Computed values

When Cu4Ge2Se3S3 (Pmm2) (2 + 2 superlattice) is calculated with LDA, the density of states within about 0.4 eV of the Fermi energy is 0.192 states/eV per atom.

When ordered Ba₀.₅Sr₀.₅MgCoGa₂ (P4/mmm) (1 + 1 superlattice) is calculated with HSE06, the density of states within about 0.4 eV of the Fermi energy is 0.479 states/eV per atom.

When Zn₂RhMn (P4/mmm) is calculated with r2SCAN-L, the density of states within about 0.4 eV of the Fermi energy is 0.532 states/eV per atom, the spin polarisation of the electronic states near the Fermi level is -43.48 % and the largest on-site spin moment is 3.702 Bohr magnetons.

We ran SOGGA on Sn₂Ca₃Sr₃O (P3m1) (1 + 1 superlattice) (remark: doubtful: the average over energy may be far from the value at the Fermi level itself, and can even change the other way) and found that its density of states within about 0.4 eV of the Fermi energy is 0.332 states/eV per atom.

When Ti2Mo2S5Se3 (Cm) is calculated with GFN1-xTB (tight binding), the density of states within about 0.4 eV of the Fermi energy is 0.740 states/eV per atom.

When Mg₄ZnSiAl₄ (Pmma) (2 + 2 superlattice) is calculated with PBEsol, the density of states within about 0.4 eV of the Fermi energy is 0.383 states/eV per atom.

When CdHf₂C (Cmcm) is calculated with PBEsol, the density of states within about 0.4 eV of the Fermi energy is 0.384 states/eV per atom.

We ran PBEsol on ordered LaNiSn₀.₅Si₀.₅N (P2₁/m) (2 + 2 superlattice) and found that its density of states within about 0.4 eV of the Fermi energy is 0.427 states/eV per atom.

When InPtCoMg (P4/mmm) (1 + 1 superlattice) is calculated with TM, the density of states within about 0.4 eV of the Fermi energy is 0.546 states/eV per atom.

When Ni₂CoFe (Pmm2) is calculated with PBEsol, the density of states within about 0.4 eV of the Fermi energy is 0.857 states/eV per atom, the spin polarisation of the electronic states near the Fermi level is -45.55 % and the largest on-site spin moment is 2.730 Bohr magnetons.

We ran PBEsol on Co₈N (Fm3̄m) and found that its density of states within about 0.4 eV of the Fermi energy is 1.081 states/eV per atom, its spin polarisation of the electronic states near the Fermi level is -49.88 % and its largest on-site spin moment is 1.911 Bohr magnetons.

We ran v2-sregTM on Al₂PtIr (R3̄m) (4 + 4 superlattice) and found that its density of states within about 0.4 eV of the Fermi energy is 0.356 states/eV per atom.

When NiCoHfSi₃ (R3m) is calculated with PBEsol, the density of states within about 0.4 eV of the Fermi energy is 0.397 states/eV per atom.

When Al₂Co₂Ge (P3̄m1) is calculated with vdW-DF-cx, the density of states within about 0.4 eV of the Fermi energy is 0.609 states/eV per atom.

When TiCo₂Si₂ (I4/mmm) is calculated with r²SCAN, the density of states within about 0.4 eV of the Fermi energy is 0.546 states/eV per atom.

We ran MS1 on A15 Ta3Au (Pm-3n) and found that its density of states within about 0.4 eV of the Fermi energy is 1.103 states/eV per atom.